According to PBEsol, Pb substituting for Sn (site 3 of 4) in La3Ru2Sn7 (P2/m) (1 in 14) has a substitution energy E_sub of 0.65 eV.
According to LDA, InGaTe3(001) surface (P21/c, No. 14) (22.1 Å thick) has an electron affinity (EA) of 4.49 eV.
At the r2SCAN level, substitutional Mo on the Al site (next to 3 C) in Al6C3N2 (R-3m, No. 166) (1/18 substitution) (remark: doubtful: the moment doesn't fit the electron count, so bands are partly filled on this k-mesh) shows a cell spin magnetic moment of 1.96 μ_B and a maximum local spin moment of 1.251 μ_B.
According to HSE06, neutral Be on the Zn site in MgBeZnTe3 (P3m1, No. 156) (supercell of 24 atoms) has a calculated largest gap near EF of 2.789 eV and a calculated energy gap between occupied and unoccupied states of 2.789 eV.
At the optB86b-vdW level, a neutral Rh vacancy in Ru3Rh2CoAl6 (Immm, No. 71) (supercell of 24 atoms) shows a density of electronic states g(E) within roughly 0.4 eV on either side of the Fermi level of 0.415 states/eV per atom.
At the r²SCAN+D4 level, substitutional Sb on the Se site (site 2 of 5) in Cd2Hg8S5Se5 (Cm, No. 8) (doped with 10% antimony) (remark: doubtful) shows a cell spin magnetic moment of 0.087 μ_B and a maximum local spin moment of 0.026 μ_B.
At the r2SCAN level, substitutional Bi on the S site (site 1 of 4) in CdZnSSe (Pm, No. 6) (doped with 12.5% bismuth) (remark: doubtful: the moment doesn't fit the electron count, so bands are partly filled on this k-mesh) shows a cell spin magnetic moment of 0.778 μ_B and a maximum local spin moment of 0.195 μ_B.
At the mBEEF level, Pd8InAl2(100) surface (C2/m, No. 12) (19.3 Å thick) shows a calculated energy band gap of 0.00 eV.
According to mBEEF, MgScS2 (R-3m, No. 166) (remark: doubtful: it includes the strain energy of another functional's geometry) has a formation energy of -1.71 eV/atom.
At the SCAN level, Li4CuNCl2 (Immm) shows a calculated energy band gap of 1.48 eV.
According to PBEsol, a neutral Zr vacancy (next to 12 Co and 4 Zr) in Zr3NbCo8 (Cm, No. 8) (36-atom simulation cell, with respect to the elemental phases) has an E_f of 1.83 eV.
According to HISS+SOC, a 2D sheet of WTe2 (P-6m2, No. 187) (2-layer-thick film) has an IP of 4.68 eV.